First-principles data

NbMo5 (space group P-3m1)
functional: hybrid DFT (HSE06)
density of states within about 0.2 eV of the Fermi level: 0.448 states/eV per atom

In2Au4SbBi (space group Fmmm)
functional: SCAN+rVV10
remark: doubtful: it relaxed to a cell whose proportions differ from the given one's by over 8%
density of states within about 0.2 eV of the Fermi level: 0.414 states/eV per atom

Co₄NiAl₃ (space group P4mm, #99), +2.25% shear strain between [001] and [100]
functional: DFT (PBEsol)
density of states within about 0.2 eV of the Fermi level: 0.589 states/eV per atom
spin polarisation near the Fermi level: -25.96 %
largest spin moment on one atom: 1.757 μB
energy relative to the unstrained cell: 2.450 meV/atom
shear stress: 2.981 GPa

Ni₆IrPt (space group P4/mmm, #123)
functional: DFT (PBEsol)
density of states within about 0.2 eV of the Fermi level: 1.698 states/eV per atom
spin polarisation near the Fermi level: -16.76 %
largest spin moment on one atom: 0.467 μB